## (110)-oriented MgSc<sub>3</sub>Fe<sub>2</sub> surface (space group P4/mmm), 6.6 Å film
HSE06 results
D(E) averaged from about 0.2 eV below to about 0.2 eV above E<sub>F</sub>: 0.369 states/eV per atom
spin polarization ratio near the Fermi energy: 33.40 %
largest local magnetic moment (spin contribution): 2.796 μ_B

## (010)-oriented ZnGaNO surface (space group Pmc2<sub>1</sub>), 11.2 Å film
LAK results
E<sub>vac</sub> − E<sub>VBM</sub>: 6.0 eV

## CaNi2Ga2 (space group P4/nmm), (100) surface, 6.2 Å film
HSE06 results
work function φ: 3.8 eV

## (11-20)-oriented InAlPSb surface (space group P3m1), 4.2 Å film
PBEsol+D3(BJ) results
E<sub>vac</sub> − E<sub>VBM</sub>: 5.2 eV